Simulation summary

DFT-r2SCAN predicts that a LaAgTa2O7(001) slab (I-4m2, no. 119) (remark: may be polar) has a surface energy γ of 1.20 J m-2. DFT-r2SCAN predicts that a SmRh2Ge2(104) slab (I4/mmm, no. 139) has a surface energy γ of 1.38 J m-2. DFT-r2SCAN predicts that a Sc6Au5Cd(100) slab (Cmmm, no. 65) has a work function Φ of 3.77 eV. DFT-r2SCAN predicts that ZrNb3C4 (R-3m) has a D_calc of 7.44 g cm⁻³, an energy relative to competing phases of 9 meV per atom, a cohesive energy Ec of 7.67 eV per atom and a DOS at the Fermi level of 0.34 per eV per atom. DFT-r2SCAN gives scheelite-type lead(II) molybdate a net magnetization of 0.00 μB/atom. DFT-r2SCAN gives Li2MgZrO4 (I-4m2, no. 119) a volume of 9.9 Å³/atom. DD-r2SCANH with spin-orbit coupling predicts that Al2TeS2 (I41md) has a computed bandgap energy of 4.13 eV. r2SCAN+rVV10 gives ErPbH (P-6m2, no. 187) (remark: 4f moments left out) a net magnetization of 0.00 μB/atom. a test of r2SCAN+U's magnetic order (no splitting calculated) predicts that copper iodate (Cu(IO3)2) (P2_1, no. 4) (remark: not an altermagnet) has a HSE06 mean altermagnetic band splitting of 0.000 eV. r2SCAN+rVV10 gives Nb3Se2 (I4/mmm, no. 139) a ΔHf of -0.72 eV per atom. DFT-r2SCAN gives Ti2Ni3Be (P63/mmc) a shear modulus μ of 88 GPa and an elastic modulus of 227 GPa. DFT-r2SCAN predicts that a TiVGaN(10-10) slab (P-3m1, no. 164) has a surface energy γ of 1.68 J m-2. DFT-r2SCAN gives a Ti5Pd4P4(110) slab (I4/m, no. 87) a surface energy γ of 1.54 J m-2. DFT-HSE06 predicts that K2NiF4-type strontium orthostannate (I4/mmm, no. 139) has a volume of 14.8 Å³/atom. DFT-HSE06 gives Na3PdIn3O8 (C2/m) a computed bandgap energy of 2.26 eV. DFT-r2SCAN gives Mg3BiSb (P3m1, no. 156) a D_calc of 4.96 g cm⁻³, an energy relative to competing phases of 16 meV per atom and a cohesive energy Ec of 2.40 eV per atom. r2SCAN+rVV10 predicts that YInSe3 (R3m, no. 160) has a B0 of 36 GPa. DFT-HSE06 predicts that zinc aluminate spinel (Fd-3m, no. 227) has a computed smallest direct band-gap energy Eg,dir of 5.99 eV. DFT-r2SCAN predicts that Ti2Pd2Au (Cmcm, no. 63) has a B0 of 167 GPa. r2SCAN+rVV10 predicts that a CsDyCdSe3(110) slab (Cmcm, no. 63) has a surface energy γ of 0.54 J m-2. DFT-r2SCAN gives a FeCo8(110) slab (I4/mmm, no. 139) a surface energy γ of 2.44 J m-2. DFT-r2SCAN gives the (01-12) surface of Mn3Pd5Sn2 (R-3m) a surface energy γ of 1.33 J m-2. DFT-HSE06 gives CsTaB2O6 (Pmn21) a computed smallest direct band-gap energy Eg,dir of 5.38 eV, a D_calc of 4.89 g cm⁻³ and an energy relative to competing phases of -23 meV per atom. r2SCAN+rVV10 predicts that Tl3PmS3 (P2_1/m, no. 11) (remark: 4f moments left out) has a net magnetization of 0.00 μB/atom. diffusion Monte Carlo on cohesion (with LDA's fixed nodes, against r2SCAN) predicts that zinc-blende AlP (F-43m) has a diffusion Monte Carlo correction to the cohesive energy of -0.04 eV per atom. r2SCAN+rVV10 predicts that Bi2InSe4I (C2/m, no. 12) has a net magnetization of 0.00 μB/atom. DFT-r2SCAN predicts that chromium metal (Cr) (Pm-3n, no. 223) has a B0 of 275 GPa. In the lab, Cr (Im-3m) shows a bulk modulus of 160.1 GPa (293 K). r2SCAN+rVV10 gives a RbNaPbO3(110) slab (Cmcm, no. 63) a valence band maximum below the vacuum level of 4.54 eV. DFT-r2SCAN predicts that BaSr2MgO4 (Cmmm) has a ΔHf of -2.71 eV per atom. r2SCAN+U predicts that Cu7V6O19 (P-1, no. 2) has a maximum local magnetic moment of 0.66 Bohr magnetons, a saturation magnetisation μ_0M_s of 0.00 T and a min(E_non-FM) − EFM of -4 meV per magnetic atom. DFT-r2SCAN gives Ti4BN2 (Cmcm, no. 63) a D_calc of 4.98 g cm⁻³, an energy relative to competing phases of 26 meV per atom, a cohesive energy Ec of 6.37 eV per atom and a DOS at the Fermi level of 0.36 per eV per atom. r2SCAN+rVV10 predicts that Cs3TbF6 (Fm-3m, no. 225) has a ΔHf of -3.57 eV per atom.